Calculated properties

crystal  system  theory  remark  longest Al-C bond length in the adsorbate [Å]  longest C–C bond in the adsorbed species [Å]
Al(CH3CH(CH2)CH3)3 adsorbed on Al/Ni-terminated NiAl(110) precovered with 6.1 Cl per nm²  1.64 nm² cell  rev-vdW-DF2  the layer rearranges into a higher form than its reference, and a lower one may exist; an adsorbed state may be short-lived; it may split as it lands; the search may have missed a lower arrangement of the layer  2.02  1.54